Simulation summary

When the (100) surface plane of As$_{2}$Ba$_{2}$Mg (Cmc2$_{1}$) (outermost layer As2Ba2Mg, subsurface As2Ba2Mg, from the bulk band edges) is calculated with r²SCAN+rVV10, the IP is 3.6 eV.

When the C₁₀H₁₅CaNO₉P₂ (010) surface (P1̄, No. 2) (top layer H, then O, 3 H, H₂O₂, H, C₂H and CaC₄HO₄, from the bulk band edges) is calculated with r²SCAN+rVV10, the IP is 7.0 eV.

When the (001) surface plane of Ba$_{2}$N$_{3}$V (Cmce) (outermost layer N, subsurface Ba, from the bulk band edges) is calculated with r2SCAN, the IP is 3.6 eV.

We ran r²SCAN+rVV10 on the (100) surface plane of AsBa$_{3}$N (C2/m) (outermost layer BaAs, subsurface 2 Ba, from the bulk band edges) and found that its IP is 3.0 eV.

We ran r²SCAN+U+rVV10 on the (0001) surface plane of NiO$_{2}$ (P6$_{3}$mc) (outermost layer O, subsurface Ni, from the bulk band edges) and found that its IP is 8.8 eV.

We ran r²SCAN+rVV10 on the (010) surface plane of C$_{12}$H$_{8}$N$_{2}$O$_{6}$U (Cc) (outermost layer a half layer of O, subsurface H (out of C$_{2}$OH), a half layer of C, H, C$_{2}$O (out of C$_{2}$OH), a half layer of O and C, from the bulk band edges) and found that its IP is 7.3 eV.

We ran r²SCAN+rVV10 on the (001) surface plane of Ba$_{4}$Ga$_{4}$Se$_{12}$Sn (P-42$_{1}$c) (outermost layer 2 Se, subsurface 2 Se, from the bulk band edges) and found that its IP is 6.0 eV.

We ran r2SCAN on the (101) surface of HoVO4 (I41/amd) (ending in Ho over 2 O, from the bulk band edges) (remark: 4f levels left out) and found that its IP is 6.1 eV.

When the (10-10) surface plane of CaO$_{6}$SnTe (P-31c) (outermost layer Sn (out of SnTe), subsurface 2 O, 2 O, Te (out of SnTe) and 2 O, from the bulk band edges) is calculated with HSE06, the IP is 6.3 eV.

We ran r2SCAN on the (001) surface plane of PRhS (Pca2$_{1}$) (outermost layer P, subsurface Rh, from the bulk band edges) and found that its IP is 6.1 eV.

We ran r2SCAN on the (110) surface plane of titanite-type AlCaFO$_{4}$Si (outermost layer Ca, subsurface O, from the bulk band edges) and found that its IP is 4.6 eV.

We ran HSE06 on the (22-1) surface plane of beta-OsP$_{4}$ (P-1) (outermost layer 2 P, subsurface Os$_{3}$P$_{8}$, from the bulk band edges) and found that its IP is 5.7 eV.

When the (110) surface plane of Al$_{2}$BeN$_{4}$Si (I-42m) (outermost layer Al$_{2}$N$_{2}$, subsurface BeSiN$_{2}$, from the bulk band edges) is calculated with r2SCAN, the IP is 6.0 eV.

When the (001) surface plane of orthorhombic SiSr$_{2}$ (outermost layer Sr, subsurface Si, from the bulk band edges) is calculated with r2SCAN, the IP is 2.4 eV.

When the (110) surface plane of F$_{6}$GaTa (Fm-3m) (outermost layer 2 F, subsurface GaTaF$_{2}$, from the bulk band edges) is calculated with HSE06, the IP is 8.5 eV.

When the (001) surface plane of Al$_{2}$Ba$_{3}$N$_{4}$ (Pnna) (outermost layer 3 Ba, subsurface 2 N, from the bulk band edges) is calculated with HSE06 (remark: The ionisation energy lies outside the usual range, so it may be wrong), the IP is 1.7 eV.

When the (100) surface of SrPt2S4 (P21/m) (ending in S over S and 2 Pt, from the bulk band edges) is calculated with HSE06, the IP is 6.3 eV.

We ran HSE06 on the (001) surface plane of BaClN$_{3}$ (P2$_{1}$/m) (outermost layer N, subsurface 2 N, from the bulk band edges) and found that its IP is 6.8 eV.

When the (101) surface plane of C$_{3}$H$_{4}$KN$_{3}$OS$_{3}$ (P-1) (outermost layer NS$_{3}$, subsurface C$_{3}$H$_{3}$N, from the bulk band edges) is calculated with r²SCAN+rVV10, the IP is 6.0 eV.

When the (01-15) surface plane of delafossite AgO$_{2}$Sc (R-3m) (outermost layer a half layer of Ag, subsurface O, from the bulk band edges) is calculated with r2SCAN, the IP is 5.0 eV.

When the (0001) surface plane of ordered Ba$_{0.5}$Ca$_{0.5}$As (P-6m2) (outermost layer a half layer of Ba, subsurface As, from the bulk band edges) is calculated with r²SCAN+rVV10 (remark: The ionisation energy lies outside the usual range, so it may be wrong), the IP is 1.4 eV.

When the (100) surface plane of H$_{3}$KLi$_{2}$O$_{3}$ (P2$_{1}$/m) (outermost layer H, subsurface O, from the bulk band edges) is calculated with r²SCAN+rVV10, the IP is 4.9 eV.

When the (10-10) surface plane of stillwellite-type BBaO$_{5}$P (outermost layer a half layer of O, subsurface a half layer of O and BaP, from the bulk band edges) is calculated with HSE06, the IP is 8.0 eV.

When the (001) surface plane of BaSiSr (Pnma) (outermost layer Ba, subsurface Si, from the bulk band edges) is calculated with r2SCAN, the IP is 1.9 eV.